First-principles data

optB88-vdW run on As₂Ca₄Se in P-6m2, hexagonal finished: formation energy = -1.17 eV per atom
RPBE run on In2GaAlSe6 in Cm (remark: doubtful: it includes the strain energy of another functional's geometry) finished: formation energy = -0.47 eV per atom
GGA-PBE run on HfN₃Nb₂ in P-3m1, trigonal finished: formation energy = -1.26 eV per atom
rVV10 run on Mo₂NbS₈W in P-6m2, hexagonal (remark: doubtful: it includes the strain energy of another functional's geometry) finished: formation energy = -0.96 eV per atom
GGA-PBEsol run on Sn2SeTe3 in Pm finished: formation energy = -0.18 eV per atom
MACE-MPA-0 (machine-learned potential) run on HfZrTi2O8 in Pmm2 finished: formation energy = -3.39 eV per atom
LAK run on VHf2TaO8 in Cmm2 (remark: doubtful: it includes the strain energy of another functional's geometry) finished: formation energy = -3.49 eV per atom
rSCAN run on Br₃Cl₃Cs₂Sn₂ in P-4m2, tetragonal (remark: doubtful: it includes the strain energy of another functional's geometry) finished: formation energy = -1.51 eV per atom
r²SCAN run on Zn6SSe2Te3 in P3m1 finished: formation energy = -0.68 eV per atom
GGA-PBE run on NbO₄Ti in Cmmm, orthorhombic finished: formation energy = -2.81 eV per atom
rev-vdW-DF2 run on Se₄TaW in P-6m2, hexagonal finished: formation energy = -0.67 eV per atom
GGA-PBE run on O₂SSrZr in P4/mmm, tetragonal finished: formation energy = -2.68 eV per atom
GGA-PBE run on rock-salt LaTe finished: formation energy = -1.57 eV per atom; vs experiment: formation enthalpy = -279.2 kJ/mol, or -1.447 eV/atom (298 K, Knudsen effusion mass spectrometry)
rSCAN run on ZrHfSi2 in Pmmn (remark: doubtful: it includes the strain energy of another functional's geometry) finished: formation energy = -0.52 eV per atom
SevenNet-0 (machine-learned potential) run on InAgSi2O6 in I-42m finished: formation energy = -1.70 eV per atom
GGA-PBEsol run on PtCo2NiSi4 in Pm (remark: doubtful: it includes the strain energy of another functional's geometry) finished: formation energy = -0.66 eV per atom
PBE+U run on BaY2Mn2O7 in I4/mmm finished: formation energy = -3.00 eV per atom
GGA-PBE run on Cd₂SSe in P3m1, trigonal finished: formation energy = -0.62 eV per atom
PET-MAD-S 1.6 (machine-learned potential) run on C₅Nb₃TiW in R3m, rhombohedral finished: formation energy = -0.60 eV per atom
MACE-MPA-0 (machine-learned potential) run on LaAl2P in P6222 finished: formation energy = -0.44 eV per atom
r²SCAN run on AsCd₂PSr in P4mm, tetragonal finished: formation energy = -0.61 eV per atom
MACE-MPA-0 (machine-learned potential) run on CoNi₂Pd in Cmmm, orthorhombic finished: formation energy = 0.07 eV per atom
GGA-PBE run on Ag₃Mo in Fm-3m, cubic (remark: not the ground state) finished: formation energy = 0.68 eV per atom
GGA-PBE run on Ga3As2Sb in Pm finished: formation energy = -0.26 eV per atom
PBEsol+D3(BJ) run on β-Mg3As2 in P-3m1 finished: formation energy = -0.61 eV per atom; vs experiment: Mg3As2 (phase not stated): formation enthalpy = -440 kJ/mol (298 K, Knudsen effusion mass spectrometry)
r²SCAN run on Al₂Cu₃O₆Sc in C2/m, monoclinic finished: formation energy = -2.36 eV per atom
GGA-PBEsol run on ZrWN2 in P4/mmm finished: formation energy = -0.95 eV per atom
GGA-PBE run on Fe2Co2PtNi in P4mm finished: formation energy = -0.06 eV per atom
revPBE run on CuHf₂LaO₆ in P4/mmm, tetragonal (remark: doubtful: it includes the strain energy of another functional's geometry) finished: formation energy = -2.73 eV per atom
r²SCAN run on C₂Ge₇Pb₃ in Cm, monoclinic finished: formation energy = 0.58 eV per atom
revTPSS run on rock-salt NZr finished: formation energy = -1.87 eV per atom; vs experiment: formation enthalpy = -365.5 kJ/mol (298 K)
r²SCAN run on TiWO5 in Pm (remark: doubtful: it includes the strain energy of another functional's geometry) finished: formation energy = -2.61 eV per atom